First-principles data

Formula; Symmetry; Theory; Calculated band gap with SOC [eV]
hexagonal Ir2HfBa3O9; P63/mmc, no. 194; r2SCAN; 0.17
cubic Al6WGe; Pm-3, no. 200; r2SCAN; 0.00
Rb3ZnSn4; Pmmn; r2SCAN; 0.00
Ca2Au3ZnSi4; P-4m2; r2SCAN; 0.00
trigonal VTaCSe2; P3m1, no. 156; r2SCAN+rVV10; 0.00
hexagonal Co2AsTe2; P63/mmc, no. 194; HSE06; 0.00
tetragonal Pt6Pd2Fe; P42/mnm, no. 136; r2SCAN; 0.00
tetragonal Ac2H5; I41/amd, no. 141; HSE06; 0.00